DFT results

[r2SCAN+rVV10] diamond (111) face with all other surface sites capped by H atoms, reaction C2H4(g) → C2H4* (addition to dangling bonds; one C atom bonds to each site) at two neighbouring top atoms (bare C and bare C), A = 0.88 nm² per surface cell (remark: not checked against measurements; a structure isn't fully relaxed; its electronic state is in doubt): reaction energy from separated reactants to product = -3.96 eV
[RPBE//rev-vdW-DF2] reaction Rh(EtCp)(CO)2* + H* → Rh(CO)2* + EtCpH* on Rh(111), EtCpH: 1-ethylcyclopentadiene (remark: this method puts whole depositions too far uphill): reaction energy at infinite separation of the adsorbed species = 0.48 eV
[r2SCAN+rVV10//rev-vdW-DF2] dissociation of adsorbed CCN into C2* and N* on Si-terminated Mo3Si(110) (remark: not checked against measurements): reaction energy at infinite separation of the adsorbed species = -0.01 eV
[RPBE//rev-vdW-DF2] CH3C(O)CC(CH3)O(ads) → CH3C(O)CC(CH2)O(ads) + H(ads) on the Ir(211) surface (remark: not checked against measurements): reaction energy at infinite separation of the adsorbed species = 0.61 eV
[r2SCAN+rVV10//rev-vdW-DF2] reaction Ru(CF3C(O)CC(CF3)O)(hfac)(CO)2* → Ru(hfac)(CO)2* + CF3C(O)CC(CF3)O* on Ru(0001), hfac: hexafluoroacetylacetonate (remark: this method puts whole depositions too far uphill): reaction energy at infinite separation of the adsorbed species = -0.65 eV
[ωB97M-V//r2SCAN+rVV10] α-cristobalite SiO2(101) with 4.9 single silanols per nm², reaction O-Zr(C5H5)(NMe2)2* + NH3 → O-Zr(C5H5)(NH2)(NMe2)* + HNMe2 (co-reactant's ligand exchange; following O-H* + ZrCp(NMe2)3 → O-Zr(C5H5)(NMe2)2* + HNMe2; the grafted Zr is bonded to one O of the surface), 1.63 nm² cell (remark: not checked against measurements; other bonds change too): overall reaction energy, from separated reactants to separated products = 0.19 eV, ΔE_rxn from the separated reactants to the adsorbed products, prior to desorption = -0.50 eV, ΔE_des of the gaseous product = 0.69 eV
[rev-vdW-DF2] cyclo[CH(SiI3)CHCHCHCH](ads) → Cp(ads) + SiI3(ads) on the Si-terminated (111) surface of C54-TiSi2 (remark: not checked against measurements; the surface itself rearranges): reaction energy at infinite separation of the adsorbed species = -0.97 eV
[RPBE//r2SCAN+rVV10] TiN(100) (clean surface), reaction Ru(EtCp)(dmpd) → Ru(EtCp)* + dmpd* (Ru(EtCp)(dmpd) = (2,4-dimethylpentadienyl)(ethylcyclopentadienyl)ruthenium), A = 1.16 nm² per cell (remark: not checked against measurements): reaction energy from the separated reactants to the adsorbed products, with the surface annealed = 1.63 eV
[optB88-vdW//rev-vdW-DF2] MoF2* + H* -> MoF* + HF* on Mo (111) (remark: this method puts whole depositions too far uphill): reaction energy at infinite separation of the adsorbed species = 1.70 eV
[RPBE//rev-vdW-DF2] reaction W(N(CH3)2)2* → W(N(CH3)2)* + N(CH3)2* on Si-terminated tetragonal WSi2(112) (remark: this method puts whole depositions too far uphill): reaction energy at infinite separation of the adsorbed species = -0.58 eV
[RPBE//rev-vdW-DF2] reaction Ta(N(CH3)2)2* + H* → Ta(N(CH3)2)* + HN(CH3)2* on N-terminated ε-TaN(10-11) (remark: this method puts whole depositions too far uphill): reaction energy at infinite separation of the adsorbed species = 0.62 eV
[rev-vdW-DF2] reaction WH2Cp2* → WHCp2* + H* on W(110) (remark: this method puts whole depositions too far uphill): reaction energy at infinite separation of the adsorbed species = -0.16 eV
[rev-vdW-DF2] bond-breaking step Al(CH3CH(CH2)CH3)Cl2_ads → Al(CH3CH(CH2)CH3)Cl_ads + Cl_ads on the Al/Rh-terminated RhAl(110) slab (remark: this method puts whole depositions too far uphill): reaction energy at infinite separation of the adsorbed species = -0.01 eV
[r2SCAN+rVV10] clean 2×1 Si(001) with all top-layer sites occupied by arsenic, reaction Bi (adatom) + As (top layer) → Bi (top layer) + As (adatom) (an adatom's exchange into the top layer), A = 2.36 nm² per surface cell (remark: not checked against measurements): ΔrE = 0.77 eV, ΔEr to the product at the lowest-energy site found = 0.62 eV
[r2SCAN+rVV10] amorphous Si3N4 with surface densities of 4.3 NH2 and 4.3 NH per nm², reaction [CH3O3S]* + Hf(NMe2)4 → NMe2* + [CH3O3S]Hf(NMe2)3 (Hf(NMe2)4 = tetrakis(dimethylamido)hafnium) at a full inhibitor layer of methanesulfonic acid (bound by MeSO3H + NH2* → CH3SO3* + NH3; 3.4 per nm²), less one molecule per cell,, A = 1.16 nm² per cell (remark: not checked against measurements; its edge-sharing tetrahedra may be unusually reactive; one patch of a glass that a learned potential made; the slab has a lower form): reaction energy to the adsorbed products, relative to the separated reactants = -1.56 eV
[RPBE//rev-vdW-DF2] the reaction CH3C* → CH2C* + H* on Al/Ni-terminated NiAl(110) (remark: not checked against measurements): reaction energy at infinite separation of the adsorbed species = 0.40 eV